Simulation summary

1. cubic CsO4Cl, (001) facet, 12.1 Å film: PBE electron affinity 1.71 eV